- CH₂NC(CH₃)NC on Co/Si-terminated CoSi(100): optB88-vdW//rev-vdW-DF2 (remark: the same calculation in rev-vdW-DF2 missed its lab check) ΔEf (vs. CH₄(g), NH₃(g), H₂(g)) 4.90 eV
- a free-standing (110) film of 6 cation layers cut from tetragonal (P42/nmc) Hf0.5Zr0.5O2, indexed on a 3.6 × 3.6 × 5.2 Å cell, Hf and Zr in alternate planes, at +3% biaxial strain, bare, held to its symmetry: HSE06 on r2SCAN+rVV10 geometries (remark: not checked against measurements; keeps its phase only while its symmetry is held; the k-mesh can miss a band edge) ionisation energy (mean of both faces) 7.74 eV, electron affinity referenced to the mean vacuum level of the two surfaces 3.14 eV, calculated Eg (counting any surface states) 4.61 eV
- the reaction cyclo[C(CHC)CHCHCHCH]* + O* → cyclo[C(CC)CHCHCHCH]* + OH* on Mo(110): harmonic transition-state theory on rev-vdW-DF2 (remark: this method missed its lab check on barriers) log10 k_fwd (s⁻¹ per site, unit coverages) at 200 °C -5.3, log10 k_fwd (s⁻¹ per site, unit coverages) at 300 °C -2.0, log10 k_fwd (s⁻¹ per site, unit coverages) at 400 °C 0.4, common logarithm of the rate constant of the back reaction in s⁻¹ per site, at 300 °C and unit coverages 5.9
- aqueous conversion of [Cu(C3H4N2)2(H2O)4]²⁺ (octahedral, doublet, ligand bound by 2 ring N, protonated at ring N ×2) to [Cu(C3H4N2)2(H2O)3]²⁺ (square pyramidal, doublet, ligand bound by 2 ring N, protonated at ring N ×2), balanced by liquid water; ligand, in any protonation state: pyrazole: r2SCAN-D4/SMD//B3LYP-D4 with no outer waters (remark: not checked against measurements) change in standard Gibbs free energy at 25 °C 1.2 kJ mol⁻¹
- amorphous Al₂O₃ film surface with an areal OH density of 7.2/nm², reaction [C6H6N]* + Mo(CO)6 → [C6H6N]Mo(CO)5* + CO at a full inhibitor layer of aniline (bound by aniline + OH* → C6H6N* + H2O; 4.5 per nm²), less one molecule per cell,, 1.11 nm² cell, gas at 10 Pa: transition-state theory on ωB97M-V//r2SCAN+rVV10 (remark: not checked against measurements; one patch of a glass that a learned potential made; the slab has a lower form; with estimated vibrations) log10 of the net rate per site in s⁻¹ at 150 °C, ignoring competing reactions -14.3, log10 of the net rate per site in s⁻¹ at 250 °C, ignoring competing reactions -11.6, log10 of the net rate per site in s⁻¹ at 350 °C, ignoring competing reactions -9.8
- excess fluorine atom in a-Ti₄₂Si₈N₅₀, in one cell, at the highest saddle of the easiest endless path, with nearby atoms Si 1.71, Ti 2.23, Ti 2.40, Ti 2.42 Å away, without zero-point energy: PBEsol on rescaled r2SCAN geometries (remark: not checked against measurements; a most stable site has a host atom moved to another place, and a lower one may have been missed; for H in metallic glasses such barriers are mostly above the measured ones; a learned potential made the glass) activation energy for diffusion 2.39 eV
- amorphous Ta₂O₅ film surface with an areal OH density of 4.7/nm², reaction HfCp(NMe2)3 → Hf(C5H5)(NMe2)2* + NMe2* (HfCp(NMe2)3 = (cyclopentadienyl)tris(dimethylamido)hafnium), 1.27 nm² cell: optB88-vdW//r2SCAN+rVV10 (remark: not checked against measurements; one patch of a glass that a learned potential made; the slab has a lower form) reaction energy with the products still adsorbed, referenced to the separated reactants -2.20 eV
- Cu2O(100) with 5.6 bridging OH per nm² (a model of copper's native oxide), inhibitor layer of butanethiol (bound by BuSH + OH* → C4H9S* + H2O), 1.43 nm² cell: HSE06-D3(BJ)//r2SCAN+rVV10 (remark: r2SCAN+rVV10 missed its lab check on layers' densities and losses) reaction energy per molecule for raising the grafting density from 0 to 0.7 nm⁻² -1.46 eV, reaction energy per molecule for raising the grafting density from 0.7 to 1.4 nm⁻² -1.50 eV, reaction energy per molecule for raising the grafting density from 1.4 to 2.1 nm⁻² -1.64 eV, reaction energy per molecule for raising the grafting density from 2.1 to 2.8 nm⁻² -1.60 eV, reaction energy per molecule for raising the grafting density from 2.8 to 3.5 nm⁻² -1.60 eV, reaction energy per molecule for raising the grafting density from 3.5 to 4.2 nm⁻² -1.62 eV
- amorphous Ga-Zn-O with Ga:Zn = 1:1, 90 O atoms, defect-free, quenched sample 1: r2SCAN (remark: not checked against measurements; a learned potential made the glass) width (standard deviation) of the distribution of initial-state 1s shifts over oxygen atoms 0.36 eV, lowest initial-state O 1s BE shift relative to the site average -1.08 eV, most positive initial-state O 1s chemical shift from the average binding energy of these oxygen atoms 0.80 eV
- toluene adsorbed on α-cristobalite SiO2(101) with 4.9 single silanols per nm², coverage 0.61 per nm², intact: r2SCAN+rVV10 surface preparation energy (distortion to the adsorption geometry) 0.12 eV, ΔE_def of the adsorbate 0.00 eV, interaction energy of the strained adsorbate and surface in the distortion/interaction analysis -0.77 eV, nonlocal correlation contribution to the adsorption energy (dispersion) -0.30 eV
- bimolecular gas-phase abstraction step H + SiH₃I → SiH₃ + HI: PW6B95-D3(BJ)//ωB97X-D3(BJ) (remark: the same calculation in ωB97M-V missed its lab check on activation energies; the saddle lies below the separated products) doublet TS enthalpy relative to isolated reactants (T = 298 K) 13.6 kJ mol⁻¹
- amorphous Si₂N₂O slab bearing NH₂ (1.7 nm⁻²), OH (3.4 nm⁻²) and NH (3.4 nm⁻²), reaction OH* + BuSH → SBu* + H2O (BuSH = butanethiol), 1.18 nm² cell: rev-vdW-DF2//r2SCAN+rVV10 (remark: not checked against measurements; its edge-sharing tetrahedra may be unusually reactive; one patch of a glass that a learned potential made; the slab has a lower form) reaction energy with the products still adsorbed, referenced to the separated reactants -0.31 eV, reaction energy from the separated reactants to the separated products 0.30 eV, E_des of the gaseous product 0.61 eV
- In–Ba pair (neutral atoms, isolated), lowest electronic state found, spin-unrestricted: scalar-relativistic r2SCAN twice the total spin projection (2S_z) at 2.8 Å 3
- interstitial O in amorphous In-Ga-Zn oxide (In:Ga:Zn = 1:4:1), Fermi level at the conduction band minimum, against ½O2: HSE06 (relaxed in HSE06) (remark: a learned potential made the glass; not checked against measurements, and a related check on crystals missed) std. dev. of formation energy over sites, q = 0 0.31 eV, std. dev. of formation energy over sites, q = -1 0.35 eV, std. dev. of formation energy over sites, q = -2 0.45 eV
- gas-phase reaction Ti(NMe2)2(OH)2 → Ti(NMe2)(OH)2 + NMe2: CCSD(T)//PBE0-D3(BJ) (remark: not checked against measurements) bond dissociation energy at 298 K (as an enthalpy) 315.1 kJ mol⁻¹
- gas-phase ion-pair formation e⁻ + Mo(EtCp)H2 → MoH2⁺ (rearranged) + EtCp⁻ + e⁻: B2GP-PLYP-D3(BJ)//ωB97X-D3(BJ) (remark: not checked against measurements) Eth (thermochemical, 0 K) 8.90 eV